| Formula | Case | Functional | Remark | Result |
|---|---|---|---|---|
| GaN(0001) with co-adsorbed H on surrounding sites | reaction In(CH3)3(g) + NH2* → NH(In(CH3)2)* + CH4(g) (exchange with a surface group; the two bonds swap partners) at a surface Ga atom, 3/4 ML H, with an H-terminated Ga neighbour, 1.05 nm² supercell | rev-vdW-DF2//r2SCAN+rVV10 | not checked against measurements; a higher saddle may lie on the way; the saddle covers only a later part of the step; the saddle covers only part of the step; the surface rearranged as it relaxed | reverse barrier from an intermediate 0.65 eV |
| otherwise clean Si(001)-(2×1) surface | reaction SnCl3* → SnCl2* + Cl* (decomposition of an adsorbed fragment; the group's Cl moves to a surface Si atom that is three or more bonds from its site, and its Sn atom bonds to a surface Si atom that is three or more bonds from its site) at the two atoms of one dimer (Si-SnCl3 and Si-Cl), 2.36 nm² surface cell | RPBE//r2SCAN+rVV10 | r2SCAN+rVV10 missed its lab check on barriers; a higher saddle may lie on the way; may be too high, as neighbouring dimers tilt alike at a saddle; the saddle covers only a later part of the step; the saddle covers only part of the step; the surface rearranged as it relaxed | reverse reaction barrier -0.02 eV |
| unsaturated bond on a Si atom bonded to three other Si atoms, close to the interface of HfSiO4 on Si(001) | 0.5 Å into the Si from interface 2, the lower (001) face of Si against HfSiO4, total charge +1, reaction: Si-H → bare Si + H in a nearby bond | r2SCAN meta-GGA | one path at one site in one model; the same calculation in HSE06 missed its lab check | activation energy of the reverse reaction 0.50 eV |
| oxygen vacancy near the a-La2O3/a-HfO2 interface | 0.5 Å into the amorphous La2O3 from interface 1, total charge 0, reaction: the O vacancy + H2 → 2 H on its cations | HISS | one path at one site in one model; the H2 is bound to the site; a doubtful saddle; no saddle lies above both ends; not checked against measurements | activation energy of the reverse reaction 2.48 eV |
| α-Al2O3(0001) with no adsorbates | reaction BCl3 → BCl2* + Cl* (dissociative adsorption), 1.37 nm² surface cell | rev-vdW-DF2//r2SCAN+rVV10 | r2SCAN+rVV10 missed its lab check on barriers; the product has a lower form | reverse reaction barrier 0.18 eV |
| O vacancy near the interface of SiO2 on Si-strained Si0.75Ge0.25(001) | 0.9 Å into the Si0.75Ge0.25 from interface 1, total charge 0, reaction: Si-Si + H2O → Si-OH + H-Si | RPBE | one path at one site in one model; the bonds that change differ from those named; not checked against measurements | activation energy of the reverse reaction 1.29 eV |
| α-cristobalite SiO2(101) slab terminated by 4.9 single Si–OH groups per nm² of surface | etch step (*O)SiF2(CH3) + HF(g) + NH3(g) → *OH + NH3(g) + SiF3(CH3)(g) (HF breaking the last Si-O back bond, with NH3 as the proton's relay), 1.63 nm² surface cell | HSE06-D3(BJ)//r2SCAN+rVV10 with a ωB97M-V cluster correction | r2SCAN+rVV10 missed its lab check on barriers; a barrierless path may exist; a higher saddle may lie on the way; the saddle covers only a later part of the step; the saddle covers only part of the step | ΔE‡_rev (adsorbed products → TS) 0.19 eV |
| O₂Si-back-bonded Si dangling bond near the SiO2/Si(111) interface | 1.4 Å into the amorphous SiO2 from interface 1, total charge 0, reaction: Si-H + HF → Si-F + H2 | r2SCAN meta-GGA | one path at one site in one model; the products have a lower arrangement; not checked against measurements | activation energy of the reverse reaction 1.97 eV; energy of reaction (final minus initial state) -0.99 eV |